Simulation summary

Q: What does r2SCAN+rVV10 give for the reaction GaCl3(g) → GaCl2* + Cl* (dissociative adsorption; GaCl2 goes to the As atom and Cl to the Ga atom) at two bonded surface atoms (bare Ga and bare As) on clean GaAs(110) surface (1.35 nm² supercell)?
A: The net Bader charge of the reacting As atom at the saddle point is -0.72 e and the net Bader charge of the reacting Cl atom at the saddle point is -0.63 e.